{"formula": "Mg2Pd9Te", "sg": "P4/mmm", "xc": "r2SCAN meta-GGA", "unscreened plasma energy of free electrons [eV]": 3.64, "least unscreened plasma energy over polarisations [eV]": 3.52, "plasmonic quality −ε1/ε2 at 633 nm": 0.20, "sunlight absorbed by an opaque piece [%]": 36, "daylight through a 10 nm film [%]": 20, "width of hyperbolic range [eV]": 0.00}
{"formula": "Au9Ca3Sb2", "sg": "No. 71", "xc": "r2SCAN meta-GGA", "unscreened plasma energy of free electrons [eV]": 3.93, "least unscreened plasma energy over polarisations [eV]": 3.13, "lowest plasmon [eV]": 11.42, "plasmonic quality −ε1/ε2 at 633 nm": 0.51, "sunlight absorbed by an opaque piece [%]": 34, "daylight through a 10 nm film [%]": 28}
{"formula": "NiIr", "sg": "R-3m", "xc": "r2SCAN meta-GGA", "unscreened plasma energy of free electrons [eV]": 7.30, "least unscreened plasma energy over polarisations [eV]": 6.10, "lowest plasmon [eV]": 16.50, "plasmonic quality −ε1/ε2 at 633 nm": 0.58, "sunlight absorbed by an opaque piece [%]": 25, "daylight through a 10 nm film [%]": 15}
{"formula": "SrCaCu2", "sg": "R3m", "xc": "r2SCAN+rVV10", "unscreened plasma energy of free electrons [eV]": 4.36, "least unscreened plasma energy over polarisations [eV]": 4.18, "lowest plasmon [eV]": 7.97, "plasmonic quality −ε1/ε2 at 633 nm": 1.8, "sunlight absorbed by an opaque piece [%]": 31, "daylight through a 10 nm film [%]": 57}